According to r2SCAN ΔSCF on r2SCAN+rVV10 geometries, a surface Zn atom (bonded to 3 O, and to Cl of the adsorbate; 1.7 Å below the adsorbate-free surface's top heavy atom) beside intact adsorbed Si2Cl6 on InGaZnO4 (amorphous, bare surface) (at a coverage of 0.86/nm²) (remark: its lab check passed, but had no case like this; one small patch, and a learned potential made the glass; at best metastable, as a reacted form is lower) has a Zn 2p3/2 core-level shift with respect to the substrate line of 0.48 eV, a Zn 2p3/2 XPS shift due to initial-state effects, measured from the substrate's own peak of 0.46 eV and a final-state relaxation term in BE(Zn 2p3/2) − BE(substrate Zn 2p3/2) of 0.02 eV.